Crystal	System	Method	Remark	Result
amorphous 1:4:1 indium-gallium-zinc oxide	defect-free, quenched sample 6	r2SCAN ΔSCF	such values missed their lab check; a learned potential made the glass	shift in mean XPS binding energy difference (O 1s − In 3d), referenced to crystalline In2O3 0.31 eV; change in the site-averaged binding-energy spacing ΔEB(O 1s − Ga 2p) on going from crystalline β-Ga2O3 to the sample -0.11 eV; shift in mean XPS binding energy difference (O 1s − Zn 2p), referenced to crystalline ZnO -0.10 eV
amorphous 2:1:1 indium-gallium-zinc oxide	defect-free	HSE06 ΔSCF on r2SCAN geometries	such values missed their lab check; a learned potential made the glass	change in the mean O 1s − In 3d binding-energy difference relative to crystalline In2O3, highest of 8 quenched samples 0.07 eV; 1 × standard deviation of the change in the average binding-energy difference, O 1s minus In 3d, over 8 melt-quenched models 0.05 eV; shift of the mean BE(O 1s) − BE(Zn 2p) versus crystalline ZnO, averaged over 8 quenched samples -0.41 eV; change in the mean O 1s − Zn 2p binding-energy difference relative to crystalline ZnO, lowest of 8 quenched samples -0.49 eV; change in the mean O 1s − Zn 2p binding-energy difference relative to crystalline ZnO, highest of 8 quenched samples -0.21 eV; 1 × standard deviation of the change in the average binding-energy difference, O 1s minus Zn 2p, over 8 melt-quenched models 0.09 eV
non-crystalline In-Ga oxide of metal composition In:Ga = 1:5	defect-free, quenched sample 4	r2SCAN ΔSCF	such values missed their lab check; a learned potential made the glass	shift in mean XPS binding energy difference (O 1s − In 3d), referenced to crystalline In2O3 0.24 eV; change in the site-averaged binding-energy spacing ΔEB(O 1s − Ga 2p) on going from crystalline β-Ga2O3 to the sample -0.18 eV